With r2SCAN+rVV10, we obtain for a surface Si atom (bonded to 3 Si, and to I of the adsorbate; 0.5 Å below the adsorbate-free surface's top heavy atom; one of 3 alike) beside reacted TiI4 (split into I3Ti (on Si) and I (on Si)) on bare Si(100), with buckled dimers (p(2×2)) (coverage 0.85 per nm²) (remark: other products may be lower) a shortest bond length Si-Si of 2.34 Å, a longest bond length Si-Si of 2.41 Å and a bond length Si-I (to the adsorbate) of 2.57 Å.